DFT results

| crystal | symmetry | system | method | remark | result |
|---|---|---|---|---|---|
| (100) Fe₈Co₂Si surface | C2/m, no. 12 | 13.7 Å thick film | r²SCAN+rVV10 | - | mean density of states in a window of roughly ±0.2 eV centred on E_F 0.546 states/eV per atom; spin polarization ratio near the Fermi energy -47.45 %; maximum spin magnetic moment on a single atom 3.056 μB |
| Sn5Se6 | C2/m | (010) surface, 18.4 Å film | PBEsol | - | mean density of states in a window of roughly ±0.2 eV centred on E_F 0.262 states/eV per atom |
| VIrCuGa | F4̄3m, no. 216 | - | BEEF-vdW | - | mean density of states in a window of roughly ±0.2 eV centred on E_F 0.360 states/eV per atom; average band velocity magnitude at E_F 1.590 10⁵ m/s |
| NbMoAl6 | C2/m | - | SCAN+rVV10 | - | mean density of states in a window of roughly ±0.2 eV centred on E_F 0.186 states/eV per atom; spin polarization ratio near the Fermi energy 13.06 %; maximum spin magnetic moment on a single atom 0.487 μB |
| In₂Ga₂BAs₅ | R3m, no. 160 | - | r²SCAN+D3(BJ) | - | mean density of states in a window of roughly ±0.2 eV centred on E_F 0.030 states/eV per atom |
| (112̄0) Ca₄Ag₂ZnGa surface | R3̄m, no. 166 | 12.8 Å thick film | HSEsol | - | mean density of states in a window of roughly ±0.2 eV centred on E_F 0.511 states/eV per atom |
| (101) Nb₅IrRh₄ surface | P4/mmm, no. 123 | 5.6 Å thick film | r²SCAN | - | mean density of states in a window of roughly ±0.2 eV centred on E_F 0.956 states/eV per atom |
| VMo2 | C2/m | (001) surface, 17.4 Å film | r²SCAN+rVV10 | - | mean density of states in a window of roughly ±0.2 eV centred on E_F 0.637 states/eV per atom |
| (110) Ba₂LaRhO₆ surface | Fm3̄m, no. 225 | 12.0 Å thick film | r²SCAN+D3(BJ) | - | mean density of states in a window of roughly ±0.2 eV centred on E_F 0.291 states/eV per atom; spin polarization ratio near the Fermi energy -99.94 %; maximum spin magnetic moment on a single atom 1.080 μB |
| (112̄0) SrIrZn₂ surface | R3̄m, no. 166 | 4.3 Å thick film | r²SCAN | - | mean density of states in a window of roughly ±0.2 eV centred on E_F 0.423 states/eV per atom |
| (101) Zr₄CoPd surface | P4/mcc, no. 124 | 8.2 Å thick film | HSE06 | - | mean density of states in a window of roughly ±0.2 eV centred on E_F 0.709 states/eV per atom |
| (112̄0) CaPdCuZn surface | R3m, no. 160 | 8.5 Å thick film | r²SCAN | - | mean density of states in a window of roughly ±0.2 eV centred on E_F 0.441 states/eV per atom |
| (100) W₄Mn surface | I4/m, no. 87 | 6.9 Å thick film | r²SCAN+rVV10 | - | mean density of states in a window of roughly ±0.2 eV centred on E_F 0.722 states/eV per atom; spin polarization ratio near the Fermi energy -8.01 %; maximum spin magnetic moment on a single atom 3.664 μB |
| (110) Pd₂Au₂Ag₃ surface | C2/m, no. 12 | 7.3 Å thick film | SCAN+rVV10 | - | mean density of states in a window of roughly ±0.2 eV centred on E_F 0.339 states/eV per atom |
| (001) Ag₄Al₇ surface | C2/m, no. 12 | 13.1 Å thick film | BEEF-vdW | - | mean density of states in a window of roughly ±0.2 eV centred on E_F 0.369 states/eV per atom |
| BaAuO₂ | P6₃/mmc, no. 194 | - | PBEsol | doubtful: a missing or small moment may come from starting with too little spin, or none | mean density of states in a window of roughly ±0.2 eV centred on E_F 1.495 states/eV per atom |
| (112̄0) LaAu₂ZnGa₂ surface | P3̄m1, no. 164 | 4.4 Å thick film | r²SCAN+D3(BJ)-ATM | - | mean density of states in a window of roughly ±0.2 eV centred on E_F 0.617 states/eV per atom |
| (100) Co₂Cu₅ surface | C2/m, no. 12 | 8.2 Å thick film | PBEsol | - | mean density of states in a window of roughly ±0.2 eV centred on E_F 0.773 states/eV per atom; spin polarization ratio near the Fermi energy -56.08 %; maximum spin magnetic moment on a single atom 1.673 μB |
| (010) FeIr₄Rh₃ surface | C2/m, no. 12 | 4.0 Å thick film | PBEsol | - | mean density of states in a window of roughly ±0.2 eV centred on E_F 1.297 states/eV per atom; spin polarization ratio near the Fermi energy 0.26 %; maximum spin magnetic moment on a single atom 2.822 μB |
| (101) Nb₄GaGe surface | P4/mcc, no. 124 | 10.0 Å thick film | optB88-vdW | - | mean density of states in a window of roughly ±0.2 eV centred on E_F 0.840 states/eV per atom |
| Co4Pt2Cu | R-3m | (11-20) surface, 5.2 Å film | PBEsol | - | mean density of states in a window of roughly ±0.2 eV centred on E_F 1.146 states/eV per atom; spin polarization ratio near the Fermi energy -61.68 %; maximum spin magnetic moment on a single atom 1.961 μB |
| (100) Rh₂In₂Sn surface | P4/mbm, no. 127 | 3.5 Å thick film | HISS+SOC | - | mean density of states in a window of roughly ±0.2 eV centred on E_F 0.464 states/eV per atom |
| (101̄0) MgFe₂ surface | P6₃/mmc, no. 194 | 4.1 Å thick film | r²SCAN | - | mean density of states in a window of roughly ±0.2 eV centred on E_F 0.804 states/eV per atom; spin polarization ratio near the Fermi energy -63.48 %; maximum spin magnetic moment on a single atom 3.014 μB |
| (010) Y₆GeTe₃Se₂ surface | C2/m, no. 12 | 12.4 Å thick film | r²SCAN | - | mean density of states in a window of roughly ±0.2 eV centred on E_F 0.567 states/eV per atom |
| Nb₈V₂Mo | - | (100)-cut slab, thickness: approx. 8 Å, indexing: ordered cell | BLYP | - | mean density of states in a window of roughly ±0.2 eV centred on E_F 1.371 states/eV per atom |
| (112̄0) BaPdP surface | P6₃/mmc, no. 194 | 6.2 Å thick film | HISS+SOC | - | mean density of states in a window of roughly ±0.2 eV centred on E_F 0.451 states/eV per atom |
| (110) TiRh₈ surface | I4/mmm, no. 139 | 5.7 Å thick film | HSE06 | - | mean density of states in a window of roughly ±0.2 eV centred on E_F 1.042 states/eV per atom |
| (101̄0) Mg₆PtAg₂ surface | P3̄m1, no. 164 | 8.1 Å thick film | PBEsol | doubtful: the cells may differ in a second way, such as a distortion that only some of them made, so their differences needn't come from the stated change | mean density of states in a window of roughly ±0.2 eV centred on E_F 0.437 states/eV per atom |
| (100) CaPt₂GeSi surface | P4/nmm, no. 129 | 6.4 Å thick film | r²SCAN | - | mean density of states in a window of roughly ±0.2 eV centred on E_F 0.545 states/eV per atom |
| Y₃CBi | P4/mbm, no. 127 | - | SG4 | - | mean density of states in a window of roughly ±0.2 eV centred on E_F 0.666 states/eV per atom |
| (101) La₅In₃ surface | I4/mcm, no. 140 | 13.8 Å thick film | HISS | - | mean density of states in a window of roughly ±0.2 eV centred on E_F 0.720 states/eV per atom |
| Au6Ag5Ge | C2/m | (010) surface, 13.0 Å film | HSE12s | - | mean density of states in a window of roughly ±0.2 eV centred on E_F 0.235 states/eV per atom |